Q: What does r2SCAN+rVV10 give for polar orthorhombic (Pca21) HfO2 with Al on 3.12% of the cation sites and Ta on 3.12% of the cation sites (stress-free, one quasi-random Hf30AlTaO64 cell, uniform polarization reversal with oxygen crossing the cation planes, through Pbcm)?
A: The cell volume per cation at the saddle point is 32.05 Å3 and the calculated bandgap energy (at the transition state) is 4.26 eV.

Task: estimate the RPBE//rev-vdW-DF2 result for the conversion of surface-bound NH3 to surface-bound NH2 and one H adatom on Rh(111) with acac preadsorbed at an areal density of 1.3 nm⁻² (1.57 nm² cell, acac: acetylacetonate) (remark: not checked against measurements).
Answer: ΔE_rxn (species adsorbed separately) 0.43 eV

Q: What does HSE06 on r2SCAN geometries give for an O atom (bonded to 1 Ga and 3 Zn; 3.66 Å from the defect) at interstitial H (charge +1; as a hydroxyl; nearest metals Zn at 2.5 Å, Zn at 2.5 Å, Zn at 2.5 Å, Zn at 2.9 Å and Ga at 2.9 Å) in amorphous Ga-Zn mixed oxide with a molar Ga-to-Zn ratio of 1:2 (remark: such values missed their lab check; a learned potential made the glass)?
A: The nuclear quadrupole coupling constant C_Q of ¹⁷O is 1.89 MHz.

Task: estimate the r²SCAN result for Al-doped Cu(111)/bcc Ta(110) coincidence interface (Γ = 1/0.78 atoms/nm², 14:10 interface supercell, twisted by 10.2°, Ta lattice strained 3.1% and -2.7%) (remark: not checked against measurements; an idealized interface, with no sites tried inside the Ta; the conductor would break within itself first).
Answer: solute segregation energy to the free Cu fracture surface relative to a substitutional site in bulk Cu (negative if bound) -0.15 eV

Q: What does r2SCAN with semicore states give for an O atom (bonded to 2 In and 2 Zn at 1.95 to 2.30 Å) in amorphous In-Zn mixed oxide with a molar In-to-Zn ratio of 1:5 (pristine structure from quench run 1) (remark: such values missed their lab check; a learned potential made the glass)?
A: The nuclear quadrupole coupling constant C_Q of ¹⁷O is 2.50 MHz.

Q: What does transition-state theory on RPBE give for a single copper adatom on Co(0001) whose surface layer is a quarter Al (remark: not checked against measurements; the added element's arrangement is assumed)?
A: The jump rate per path along the easiest diffusion direction at 25 °C is 1.4e+07 s⁻¹, the jump rate per path along the easiest diffusion direction at 100 °C is 1.4e+08 s⁻¹, the jump rate per path along the easiest diffusion direction at 250 °C is 2.1e+09 s⁻¹ and the jump rate per path along the easiest diffusion direction at 400 °C is 9.2e+09 s⁻¹.

Q: What does dielectric-dependent range-separated hybrid r2SCAN give for Se_ad on free-standing ML h-BN (remark: such values missed their lab check)?
A: The charge-state transition level (+1/0) referenced to the VBM is 1.12 eV, the (+1/0) charge transition level relative to the vacuum level is -6.72 eV, the charge-state transition level (0/-1) referenced to the VBM is 4.88 eV and the (0/-1) charge transition level relative to the vacuum level is -2.96 eV.

Q: What does HSE give for polar orthorhombic (Pca21) HfO2 with Ti on 18.8% of the cation sites (zero external stress, one Hf26Ti6O64 SQS supercell, one domain, index 1 for the long axis and 3 for the polar axis, pointing along P relative to fluorite) (remark: not checked against measurements; uncertain, as one strain is very soft)?
A: The piezoelectric strain coefficient d31 is -89.5 pm/V, the piezoelectric strain coefficient d32 is 2.6 pm/V, the piezoelectric strain coefficient d15 is -57.5 pm/V and the piezoelectric strain coefficient d24 is 1.8 pm/V.

Task: estimate the HISS + one-dimensional multiphonon theory with HSE06 coupling result for a lithium interstitial (Li_i) in m-hafnium(IV) oxide (total magnetic moment 0 μB for q = +1 and 1 μB for q = 0) (remark: one charge is never the lowest (negative U); from an extrapolated curve; near or past the s-wave limit, so it only shows fast capture; such values missed their lab check badly, and real capture can be far faster).
Answer: direct multiphonon electron capture cross-section at 300 K, charge state +1 8.1e-14 cm²

Q: What does GGA-PBEsol give for the band of the Si-O stretch of O bonded to Hf and Si (mixed with the symmetric Hf-O stretch of O bonded to Hf and Si; motion of the slab's own bonds; the higher in wavenumber of 2 such; one mode per cell) at the reacting site before the step O-H* + (O)2HfCl2* → (O)3HfCl* + HCl (earlier: HfCl4 binds at O-H and loses Cl as HCl, then the grafted group loses Cl as HCl to another O-H) on amorphous SiO2 with 4.1 OH/nm² (cell covering 1.5 square nanometres) (remark: one small patch, and a learned potential made the glass)?
A: The average bond length for the stretching mode is 1.610 Å.

Task: estimate the CCSD(T)//ωB97X-D3(BJ) result for the AlI⁺ + H + 2e⁻ channel in electron ionization of gaseous AlHI (remark: not checked against measurements).
Answer: reaction threshold energy from thermochemistry at 0 K 10.28 eV

Task: estimate the rev-vdW-DF2 result for an ordered monolayer of the thiol C11H24OS (R-SH → RS* + ½ H2, R = 11-hydroxyundecyl) on adsorbate-free Ru(0001) surface (remark: not checked against measurements; a small difference, which magnifies errors).
Answer: reaction energy ΔE_r per molecule inserted into the monolayer (from 3.97 to 4.54 molecules/nm², negative if downhill) -3.1 eV and reaction energy ΔE_r per molecule inserted into the monolayer (from 4.54 to 5.29 molecules/nm², negative if downhill) -2.6 eV

Task: estimate the r2SCAN+rVV10 result for the reaction Co(CO)3(NO) → Co(CO)3* + NO* on bare Cu(111) (0.88 nm² cell) (remark: a structure isn't fully relaxed).
Answer: q_Bader of the reacting Cu atom at the transition state 0.14 e, q_Bader of the reacting Co atom at the transition state 0.52 e and q_Bader of the reacting N atom at the transition state -0.21 e

Task: estimate the HSE06 ΔSCF on r2SCAN+rVV10 geometries result for a surface O atom (bonded to H and 3 La; 0.2 Å below the adsorbate-free surface's top heavy atom) beside the adsorbed product of the step O-H* + MoO2Cl2 → O-MoO2Cl* + HCl on (0001)-oriented hexagonal La2O3 with a hydroxylated surface carrying 10.0 OH sites per nm² (surface coverage 0.83 nm⁻²) (remark: its lab check passed, but had no case like this; one of several forms of this termination; the surface is metastable, as it has a lower form; the substrate's O line converged slowly; the product may have lower forms; a little less sure, as it converged slowly).
Answer: XPS chemical shift of O 1s from the substrate component 2.27 eV

Q: What does r2SCAN+rVV10 give for the reaction S(g) → S(surface) on S/Al(110) with 1.1 S atoms nm⁻² adsorbed on the originally clean surface (simulation cell with a 0.90 nm² cross-section parallel to the surface) (remark: this method missed its lab check)?
A: The mean differential reaction energy over the range from zero to this coverage is -5.06 eV.

Task: estimate the HSE06 on r2SCAN geometries result for an Mo atom inserted into amorphous Ga2O3 (charge q = +3, E_F − E_VBM = E_g/2, mean of the per-cell minimum-energy sites) (remark: not checked against measurements; a learned potential made the glass; an electronic state is unsure).
Answer: solution energy relative to an isolated Mo atom -8.13 eV